Simulation summary

According to r²SCAN molecular dynamics, a recoiling Hf atom in HfO2 (monoclinic baddeleyite structure, axes a < b < c, β = 99°, bonded to 7 O, 192-atom cell at 0 K, kicked along [-1 -0.09 0.02], 47° from pointing at a bonded neighbour, on a line that passes 0.8 Å from the O atom 3.5 Å ahead, one trajectory after a recoil of 51.4 eV) has a final N_vac(Hf) of 1, a final N_vac(O) of 0.00, a number of displaced atoms remaining (interstitial, off-site or antisite) of 3, a number of atoms relocated to another lattice site of their own species of 0.00 and a final PKA displacement of 4.4 Å.